Calculated properties

When polar o-Hf0.5Zr0.5O2 co-doped on the cation sublattice with Si (3.12%) and Ce (3.12%) (stress-free, one quasi-random Hf15Zr15SiCeO64 cell, uniform polarization reversal with oxygen crossing the cation planes, through Pbcm) is calculated with r2SCAN+rVV10, the volume per cation site (TS) is 32.73 Å3 and the computed energy band gap (at the transition state) is 2.25 eV.